Simulation summary

Crystal; Case; Method; Remark; Molecular adsorption energy (negative if bound) [eV]
amorphous Si3N4 with surface densities of 4.3 NH2 and 4.3 NH per nm²; tetrakis(dimethylamido)titanium adsorbed, supercell area of 1.16 nm²; optB88-vdW//r2SCAN+rVV10; "not checked against measurements; one patch of a glass that a learned potential made; the slab has a lower form"; -1.13
methyl-terminated amorphous SiO2 with residual OH (2.8 Si-CH3 and 1.4 OH per nm²), a model of SiOCH; "(benzene)(1,3-cyclohexadiene)ruthenium adsorbed on a full inhibitor layer of (dimethylamino)trimethylsilane (bound by SiMe3(NMe2) + H* → SiC3H9* + C2H7N; 0.7 per nm²), supercell area of 1.45 nm²"; optB88-vdW//r2SCAN+rVV10; "not checked against measurements; one patch of a glass that a learned potential made; the slab may have a lower form"; -0.83
clean (110) surface of tungsten; imidazole adsorbed, supercell area of 1.13 nm²; optB88-vdW//r2SCAN+rVV10; not checked against measurements; -2.32
clean (0001) surface of ruthenium; "(1-ethyl-1,4-cyclohexadiene)(ethylbenzene)ruthenium adsorbed on a full inhibitor layer of acetylacetone (enol) (bound by Hacac → C5H7O2* + ½ H2; 2.5 per nm²), supercell area of 1.57 nm²"; rev-vdW-DF2//r2SCAN+rVV10; not checked against measurements; -0.91
amorphous Al2O3 with 7.2 OH/nm²; Si2H6 adsorbed, supercell area of 1.11 nm²; optB88-vdW//r2SCAN+rVV10; "not checked against measurements; includes a surface proton's move; one patch of a glass that a learned potential made; the slab has a lower form"; -0.73
amorphous HfO2 with 6.7 OH/nm²; "bis(cyclopentadienyl)dimethylhafnium adsorbed on a full inhibitor layer of bis(dimethylamino)dimethylsilane (bound by SiMe2(NMe2)2 + H* → SiC4H12N* + C2H7N; 1.7 per nm²), less one molecule per cell,, supercell area of 1.19 nm²"; rev-vdW-DF2//r2SCAN+rVV10; "not checked against measurements; one patch of a glass that a learned potential made"; -1.00
clean (110) surface of molybdenum; "MoOCl4 adsorbed on a full inhibitor layer of aniline (bound by aniline → C6H6N* + ½ H2; 2.6 per nm²), less one molecule per cell,, supercell area of 1.54 nm²"; r2SCAN+rVV10; not checked against measurements; -6.16
clean (111) surface of copper; "SiH2I2 adsorbed on a full inhibitor layer of aniline (bound by aniline → C6H6N* + ½ H2; 5.4 per nm²), less one molecule per cell,, supercell area of 1.48 nm²"; optB88-vdW//r2SCAN+rVV10; not checked against measurements; -0.52